DFT results

r2SCAN run on tetragonal Bi4Sb (space group I4/mmm) finished: near-Fermi-level density of states (DOS, window half-width ≈ 0.2 eV) = 0.622 states/eV per atom
PBEsol run on monoclinic Fe5Ni3 (space group C2), uniaxial strain ε = -3% along [010] finished: near-Fermi-level density of states (DOS, window half-width ≈ 0.2 eV) = 0.894 states/eV per atom, spin polarisation in the vicinity of the Fermi level = -32.88 %, largest single-site spin moment (m_max) = 2.530 μB, energy difference ΔE with respect to the unstrained lattice = 5.058 meV per atom, uniaxial stress (+ tensile, − compressive) = -4.724 GPa
PBEsol run on monoclinic LaCoAs3 (space group C2/m) finished: near-Fermi-level density of states (DOS, window half-width ≈ 0.2 eV) = 0.538 states/eV per atom, spin polarisation in the vicinity of the Fermi level = -18.37 %, largest single-site spin moment (m_max) = 0.450 μB
r2SCAN run on tetragonal ThSbS (space group P4/nmm) finished: near-Fermi-level density of states (DOS, window half-width ≈ 0.2 eV) = 0.396 states/eV per atom
PBE+D4 run on rhombohedral AuAlSSe (space group R3m) finished: near-Fermi-level density of states (DOS, window half-width ≈ 0.2 eV) = 0.129 states/eV per atom
PBEsol run on L12 Pt3Mn (space group Pm-3m) finished: near-Fermi-level density of states (DOS, window half-width ≈ 0.2 eV) = 0.812 states/eV per atom, spin polarisation in the vicinity of the Fermi level = 21.75 %, largest single-site spin moment (m_max) = 3.890 μB [measured: ordered moment 3.6 μB (Cu3Au type, for Mn, 77 K, neutron diffraction and magnetization)]
PBE run on ZrCu (space group Pm-3m) finished: near-Fermi-level density of states (DOS, window half-width ≈ 0.2 eV) = 1.366 states/eV per atom, ⟨vF⟩ = 3.019 10⁵ m/s
PBE run on orthorhombic Hf2TiMoSi4 (space group Pmmm), P = 3 GPa (remark: doubtful) finished: near-Fermi-level density of states (DOS, window half-width ≈ 0.2 eV) = 0.589 states/eV per atom
PBEsol run on cubic LaPd3B (space group Pm-3m), P = 4 GPa finished: near-Fermi-level density of states (DOS, window half-width ≈ 0.2 eV) = 0.887 states/eV per atom
PBE run on hexagonal WC (space group P63mc), (0001) biaxial strain, ε = +2.4% finished: near-Fermi-level density of states (DOS, window half-width ≈ 0.2 eV) = 0.477 states/eV per atom, energy difference ΔE with respect to the unstrained lattice = 24.55 meV per atom, mean in-plane stress σ∥ (positive = tensile) = 12.99 GPa
MS2 run on orthorhombic FePtPdNi (space group Pmmm) finished: near-Fermi-level density of states (DOS, window half-width ≈ 0.2 eV) = 0.674 states/eV per atom, ⟨vF⟩ = 3.782 10⁵ m/s, spin polarisation in the vicinity of the Fermi level = -53.75 %, largest single-site spin moment (m_max) = 3.304 μB
r2SCAN+rVV10 run on RuWN2 (space group P4/mmm) finished: near-Fermi-level density of states (DOS, window half-width ≈ 0.2 eV) = 0.737 states/eV per atom, ⟨vF⟩ = 3.976 10⁵ m/s
PBEsol run on HfPdSi4 (space group F222), at 20 GPa finished: near-Fermi-level density of states (DOS, window half-width ≈ 0.2 eV) = 0.454 states/eV per atom
LDA run on FeB-type TiSi (space group Pnma), uniaxial strain ε = -1.5% along [100] finished: near-Fermi-level density of states (DOS, window half-width ≈ 0.2 eV) = 0.295 states/eV per atom
PBE run on monoclinic NbReGe2Si2 (space group Cm), (001) biaxial strain, ε = +1% finished: near-Fermi-level density of states (DOS, window half-width ≈ 0.2 eV) = 0.250 states/eV per atom
PBE run on tetragonal BaCaMn2Bi4 (space group P4mm) (remark: not the ground state; doubtful) finished: near-Fermi-level density of states (DOS, window half-width ≈ 0.2 eV) = 0.604 states/eV per atom
r2SCAN run on tetragonal ScCu2PS2 (space group I4/mmm), uniaxial strain ε = -3% along [100] finished: near-Fermi-level density of states (DOS, window half-width ≈ 0.2 eV) = 0.696 states/eV per atom
LDA run on trigonal CoRu (space group P3m1) (remark: doubtful) finished: near-Fermi-level density of states (DOS, window half-width ≈ 0.2 eV) = 1.390 states/eV per atom, spin polarisation in the vicinity of the Fermi level = -11.51 %, largest single-site spin moment (m_max) = 1.368 μB
PBEsol run on orthorhombic AgCu2Sn (space group Pmn21) finished: near-Fermi-level density of states (DOS, window half-width ≈ 0.2 eV) = 0.286 states/eV per atom
PW91 run on orthorhombic ZrTiSi4 (space group Amm2) finished: near-Fermi-level density of states (DOS, window half-width ≈ 0.2 eV) = 0.226 states/eV per atom
LDA run on rhombohedral PbSiAs2 (space group R3m) finished: near-Fermi-level density of states (DOS, window half-width ≈ 0.2 eV) = 0.076 states/eV per atom
LAK run on hexagonal Ta4GeAlC2 (space group P-6m2) finished: near-Fermi-level density of states (DOS, window half-width ≈ 0.2 eV) = 0.369 states/eV per atom
r2SCAN+rVV10 run on Zr2Si3C3Sn2 (space group P3m1), at 6 GPa finished: near-Fermi-level density of states (DOS, window half-width ≈ 0.2 eV) = 0.476 states/eV per atom
LDA run on monoclinic AgCu4 (space group C2/m), (100) biaxial strain, ε = +1% finished: near-Fermi-level density of states (DOS, window half-width ≈ 0.2 eV) = 0.299 states/eV per atom
LDA run on monoclinic NbPtS4 (space group P2/m), P = 2 GPa finished: near-Fermi-level density of states (DOS, window half-width ≈ 0.2 eV) = 0.623 states/eV per atom
optB88-vdW run on monoclinic Pt2SSeTe2 (space group Pm), (001) biaxial strain, ε = -1% finished: near-Fermi-level density of states (DOS, window half-width ≈ 0.2 eV) = 0.292 states/eV per atom, energy difference ΔE with respect to the unstrained lattice = 1.426 meV per atom, mean in-plane stress σ∥ (positive = tensile) = -0.998 GPa
PBE run on rhombohedral NbW (space group R-3m), P = 12 GPa finished: near-Fermi-level density of states (DOS, window half-width ≈ 0.2 eV) = 1.118 states/eV per atom, H − H(Cmmm) = 501.7 meV per atom
AM05+U run on cubic ErGa3 (space group Pm-3m), P = 15 GPa finished: near-Fermi-level density of states (DOS, window half-width ≈ 0.2 eV) = 0.365 states/eV per atom, ⟨vF⟩ = 7.350 10⁵ m/s, spin polarisation in the vicinity of the Fermi level = -9.67 %, largest single-site spin moment (m_max) = 2.978 μB
PBE run on Pt, P = 4.5 GPa finished: near-Fermi-level density of states (DOS, window half-width ≈ 0.2 eV) = 1.823 states/eV per atom, ⟨vF⟩ = 4.234 10⁵ m/s, free-carrier plasma energy averaged over all directions = 8.664 eV, direction-averaged ρλ = 3.531 10⁻¹⁶ Ω m² [measured: Pt (Fm-3m) at ambient pressure: plasma energy 5.1 eV]
rVV10 run on CoPbH3 (space group Cmcm), at 2 GPa finished: near-Fermi-level density of states (DOS, window half-width ≈ 0.2 eV) = 0.432 states/eV per atom
PBEsol run on orthorhombic PdNiGe2 (space group Pmn21), (001) plane strained biaxially by +1.5%, remaining dimensions unchanged finished: near-Fermi-level density of states (DOS, window half-width ≈ 0.2 eV) = 0.280 states/eV per atom, energy difference ΔE with respect to the unstrained lattice = 6.504 meV per atom, mean in-plane stress σ∥ (positive = tensile) = 4.693 GPa
LDA run on TaWSe3Te (space group P3m1) finished: near-Fermi-level density of states (DOS, window half-width ≈ 0.2 eV) = 0.491 states/eV per atom